Computed values

rev-vdW-DF2 predicts that the band of the bend of OH bonded to Si (mixed with the Si-O stretch of OH bonded to Si; 2 modes per cell) at the reacting site before the step O-HfCl3* + NH3 → O-HfCl2(NH2)* + HCl (earlier: HfCl4 binds at O-H and loses Cl as HCl) on hydroxylated (101) face of α-cristobalite SiO₂ with 4.9 OH nm⁻² present as single silanols (cell area 1.6 nm²) (remark: such values missed their lab check in r2SCAN+rVV10) has an intensity-weighted mean harmonic frequency of 891 cm⁻¹. r2SCAN+rVV10 predicts that NH₃ on Si(111) terminated by one Cl atom per surface Si atom (molecular adsorbate, areal density 0.87 nm⁻²) has a closest nonbonded contact between adsorbate N and surface Cl of 3.25 Å and a largest adsorption-induced change in N-H bond length of 0.001 Å. r2SCAN + Boltzmann transport with a constant mean free path predicts that Li₃Ga₂ [R-3m, no. 166] (r2SCAN-optimized geometry) (remark: this method missed its lab check) has an initial slope dρ_H/dB of the ordinary Hall resistivity for B ∥ a at 295 K (negative if electron-like) of 1.99 ×10⁻¹⁰ m³/C, an ordinary Hall resistivity per unit field ρH/B at 295 K for weak B along c (negative for electron-like conduction) of 5.56 ×10⁻¹⁰ m³/C and a 295 K ordinary Hall coeff. (low field, avg. over directions, − for electrons, + for holes) of 3.18 ×10⁻¹⁰ m³/C. DFT-r2SCAN gives copper interstitial in amorphous Zn₂SiO₄ (in charge state -1, EF = (E_VBM + E_CBM)/2, averaged over the most favourable site per cell) (remark: not checked against measurements; a learned potential made the glass) an E_sol vs. bulk Cu of 2.61 eV and an E_sol vs. isolated Cu atom of -1.29 eV. transition-state theory on optB88-vdW//r2SCAN+rVV10 gives the reaction HfCl4 → HfCl3* + Cl* at a full inhibitor layer of diethyl sulfide (bound by Et2S → C2H5S* + C2H5*; 2.7 per nm²) on bare W(110) (1.48 nm² cell, gas at 10 Pa) (remark: not checked against measurements; from a constrained structure, not a true saddle; the top may be a constrained point on the way into the layer; with estimated vibrations) an Arrhenius activation energy of the surface reaction starting from the adsorbed state at 250 °C of 0.77 eV, a log10 of the first-order rate constant for reaction of the adsorbed species, in s⁻¹, at 250 °C of 4.6, a log10(k_rev/s⁻¹) at 250 °C of 4.7 and a base-10 logarithm of the per-site forward rate in s⁻¹ at 250 °C, assuming no reverse reaction of -2.7. ωB97M-V//ωB97X-D3(BJ) predicts that dissociative electron ionisation of an isolated SiFBr₂I molecule into SiFBrI⁺, atomic bromine and 2 outgoing electrons (remark: not checked against measurements) has a thermodynamic threshold energy at 0 K of 11.51 eV. RPBE gives germanium [Fd-3m, no. 227] (stretched along [211], otherwise unconstrained) (remark: the same calculation in r2SCAN missed its lab check) an ideal tensile strength (first maximum of the true stress) of 10.9 GPa. DFT-r2SCAN predicts that an O atom (bonded to 2 In, 1 Ga and 1 Zn; to 2 In and 1 Ga without the defect; 3.99 Å from the defect) at interstitial H (charge +1; as a hydroxyl; nearest metals Zn at 2.4 Å, In at 2.5 Å, Zn at 2.6 Å, Ga at 3.3 Å and Ga at 3.7 Å) in low-density amorphous InGaZnO₄ (4.75 g/cm³) (remark: such values missed their lab check; a learned potential made the glass) has a ¹⁷O quadrupolar coupling constant C_Q of 2.39 MHz and an electric field gradient asymmetry parameter of 0.76. DFT-r2SCAN gives Mo_Ta substitutional defect in amorphous TaN (unweighted average over sites) (remark: not checked against measurements; a learned potential made the glass) a formation energy of the substitutional atom, bulk Mo and Ta references of 1.23 eV. optB88-vdW//rev-vdW-DF2 predicts that the dissociation of SiN(C(CH₃)(NCH₃))(CH₃)* into Me-amd* and Si* on the Rh(111) surface (Me-amd: N,N'-dimethylacetamidinate) (remark: not checked against measurements) has an energy change of the surface reaction, each species adsorbed on its own of -0.07 eV. r2SCAN+rVV10 predicts that wurtzite-structure Al₀.₇₅Sc₀.₂₅N with 8.33% of its cation sites occupied by Y (0 GPa, Al₃₂Sc₁₂Y₄N₄₈ quasirandom supercell, single configuration) (remark: this method missed its lab check) has an ion-clamped dielectric constant perpendicular to c of 5.04 and a high-frequency dielectric constant parallel to the c axis of 5.22. ωB97M-V/SMD//B3LYP-D4 with 12 explicit outer waters predicts that the reaction [Fe(H₂O)₆]²⁺ + C₃H₂O₄²⁻ ⇌ [Fe(C₃H₂O₄)(H₂O)₄] + 2 H₂O in aqueous solution (ligand, in any protonation state: malonate) (remark: this method missed its lab check; the method's mean absolute error on like measurements is 1.8 log units) has a log K for binding at 25 °C of 5.0 and a standard Gibbs free energy change for the reaction at 25 °C of -28.8 kJ mol⁻¹. transition-state theory on RPBE//r2SCAN+rVV10 predicts that the reaction SiHCl3(g) → SiCl3* + H* (dissociative adsorption) at two neighbouring top atoms (bare Si and bare Si) on 4H-SiC (0001) surface with the remaining sites H-covered (0.98 nm² surface cell) (remark: r2SCAN+rVV10 missed its lab check on barriers; a barrierless path may exist; a spin crossing wasn't calculated; its electronic state is in doubt) has a log rate (base 10, s⁻¹ per free site) with the gas at 1 Torr as the initial state, at 1100 °C of 0.7, a log rate (base 10, s⁻¹ per free site) with the gas at 1 Torr as the initial state, at 1350 °C of 1.0 and a log rate (base 10, s⁻¹ per free site) with the gas at 1 Torr as the initial state, at 1600 °C of 1.3. PBE0-D3(BJ) on r2SCAN+rVV10 geometries predicts that one H2 molecule in Al₃O₃N (amorphous) (single-cell bottleneck in a ring containing 5 aluminum, 2 nitrogen and 3 oxygen atoms, center-to-nearest-atom distance 1.67 Å in the pristine glass, closest approach 1.71 Å between H and O) (remark: not checked against measurements; a learned potential made the glass; bonds of the glass change; for the intact gas, which may also react with the glass) has an Ea for permeation (highest transition state on the easiest route through the glass vs. the free gas) of 2.04 eV and an activation energy for diffusion, from the most stable site to the top of the easiest path through the glass of 1.71 eV. r2SCAN ΔSCF on r2SCAN+rVV10 geometries predicts that a surface N atom (bonded to 3 Si; 1.2 Å below the surface's top heavy atom; one of 3 alike) of OH/NH-terminated β-Si₃N₄(0001) with 6.0 OH nm⁻² and 6.0 NH nm⁻² (remark: its lab check passed, but had no case like this; the surface is metastable, as it has a lower form) has an EB(N 1s) (E_vac = 0, calibrated to one experimental line) of 402.98 eV, a ΔEB(N 1s) relative to the substrate line of 0.15 eV, an initial-state contribution to the N 1s core-level shift relative to the substrate peak of -0.22 eV and a N 1s final-state shift vs. the substrate line of 0.37 eV. RPBE//r2SCAN+rVV10 gives the reaction O(surface) + H2S(g) → S(surface) + H2O(g) on amorphous HfO₂ with 0.8 S-for-O substitutions per nm² on its originally clean surface (1.20 nm² surface cell) (remark: not checked against measurements; one patch of a glass that a learned potential made) a mean ΔE_rxn from zero up to this coverage of -0.21 eV. DFT-HSE06 predicts that In on Ge's site in free-standing monolayer GeSe (puckered) has a favoured charge state q for EF in the middle of the gap of -1 e, a stable charge state, max. of 1 e and a lowest accessible stable charge state q of -1 e. r2SCAN+rVV10 predicts that a top Ti atom (originally bonded to 5 O) carrying 2 OCH3 (the surface has 2 H on its O atoms) on bare rutile TiO2(110) (1.15 nm² cell) (remark: a state may be metastable; sensitive to the slab's thickness) has a net Bader charge on the Ti atom of 2.32 e, a total net charge on the ligands (Bader) of -1.07 e, an outward movement of the Ti atom of 0.43 Å, a shortest bond distance from the Ti atom to the surface of 1.86 Å and a residual coordination number of the Ti atom to the surface of 4. ωB97M-V/C-PCM//B3LYP-D4 gives the transformation of HF plus SiH(OH)₂(SiH₃) into SiHF(OH)₂ plus SiH₄ under aqueous conditions (undissociated species, c = 1 mol/L, pure H2O as implicit solvent only) (remark: checked against only a few measurements) a ΔrG(25 °C) of -169.7 kJ mol⁻¹. r2SCAN+rVV10//rev-vdW-DF2 predicts that the surface reaction RhCl(PF₃)₂(a) → RhCl(PF₃)(a) + PF₃(a) on Si-terminated MnP-structured RhSi(011) (axes b < a < c) (remark: this method puts whole depositions too far uphill) has an energy change of the surface reaction, each species adsorbed on its own of 0.24 eV. B2GP-PLYP-D3(BJ)//ωB97X-D3(BJ) predicts that the gas-phase dissociative electron attachment e⁻ + MoO2Cl(NEt2) → MoO2Cl + NEt2⁻ (remark: not checked against measurements) has a thermodynamic threshold energy at 0 K of 3.27 eV. ωB97X-D3(BJ) predicts that gaseous TaClBr2⁺ (doublet, cation of: dibromochlorotantalum) has a ZPE of 0.082 eV. r2SCAN-D4//ωB97X-D3(BJ) gives the gas-phase dissociative ionization e⁻ + MeCpH → C6H7⁺ (SMILES [CH2]C1=CC=CC1) + H + 2 e⁻ (parent molecule: 1-methylcyclopentadiene) a thermodynamic threshold energy at 0 K of 10.22 eV. DD-PBE0 on HSE06 geometries predicts that Cu on Zn's site next to a vacancy of Zn in wurtzite ZnO [P63mc] (charge -1, spin 1, about Cs symmetry, nucleus: Cu with 4 O at 1.82 to 1.93 Å, part of the defect and with the most spin) (remark: transition-metal guests' couplings missed their lab check; much of the isotropic part may be the PAW potential's error; the orbital term is left out, and may be large) has an isotropic ⁶³Cu HFCC of -229 MHz. PBEsol on r2SCAN geometries gives As on Ga's site at the intrinsic stacking fault on (111) in GaN [F-43m] (charge 0) (remark: not checked against measurements; a lower structure may be missing) an E_seg at the site nearest the fault plane, negative for binding of -0.075 eV and a minimum segregation energy among sites near the fault, negative if attractive of -0.049 eV. DFT-r2SCAN gives one N atom replacing one O atom in a-In₂O₃ (O site, originally CN = 4 with r(O–In) = 2.09, 2.14, 2.21, 2.27 Å) (remark: a learned potential made the glass; not checked against measurements, and a related check on crystals missed; the RPA puts such levels lower in energy; one site in one model) a transition level ε(+/−) measured down from the CBM of 0.18 eV. r2SCAN+rVV10 predicts that individual Sb atom on a free-standing 1H-WSe₂ membrane with a defect cut from its upper face by removing one W and three Se atoms bonded to it (where the adatom comes to rest after approaching the upper face) (remark: this method missed its lab check) has a h above the central plane of the sheet of 1.73 Å. r2SCAN+rVV10 predicts that ZrO₂ (polar orthorhombic, Pca2_1) co-doped with Y on 3.12% and Ga on 3.12% of cation sites, with charge-compensating vacancies on 1.56% of the O sublattice (cell relaxed to zero stress, single Zr₃₀YGaO₆₃ SQS, all units switched together via the tetragonal structure) has a mean anion displacement relative to the cations of 0.454 Å and a Z* of an anion averaged over its travel of -1.99 e. DFT-r2SCAN gives a Zn atom (bonded to 4 O at 1.92 to 2.09 Å) in amorphous mixed oxide of indium, gallium and zinc in the atomic proportions 1:3:6 (undefected host, quenched structure no. 3) (remark: such values missed their lab check; a learned potential made the glass) a ⁶⁷Zn C_Q of -24.3 MHz and an electric field gradient asymmetry parameter of 0.60. r2SCAN on r2SCAN+rVV10 geometries predicts that one NO molecule in amorphous SiOCN network in which 11% of the atoms are hydrogen (simulation cell Si₄₀O₄₀N₁₈C₁₀H₁₄) (most stable location in one simulation box, center-to-nearest-atom distance in undisturbed glass: 3.13 Å, shortest contact: N···H 2.80 Å) (remark: not checked against measurements; the glass is a bond-switching model; the search can miss sites where the gas takes an electron or reacts) has an incorporation energy relative to the isolated gas species (negative if bound) of -0.17 eV. PBE0-D3(BJ)//ωB97X-D3(BJ) predicts that gaseous SiMe(OMe)3 (name: trimethoxy(methyl)silane) (remark: not checked against measurements) has a vertical ionization energy of 9.81 eV and an AIE of 9.19 eV. PBE0-D3(BJ) gives the gas-phase reaction GaH3 + H2S → GaH2(SH) + H2 (remark: not checked against measurements) a heat of reaction at 298 K (ΔH, negative if exothermic) of -85.8 kJ mol⁻¹ and a reaction entropy ΔSr (298 K, 1 bar) of -16 J/(mol K).